Computed values

GGA-PBE predicts that rhombohedral ZnHgSeTe (R3m, #160) (-1% uniaxial deformation along [0001]) has a volume of 29.9 Å³ per atom.
rev-vdW-DF2 predicts that hexagonal WSeTe (P6̄m2, #187) has a volume of 22.9 Å³ per atom.
GGA-PBEsol predicts that hexagonal AlCd₂Ca₂As (P6̄, #174) ((0001)-plane biaxial strain: -0.5%) has a volume of 23.0 Å³ per atom.
GGA-PBEsol predicts that tetragonal Ge₃C (P4̄m2, #115) has a volume of 16.9 Å³ per atom.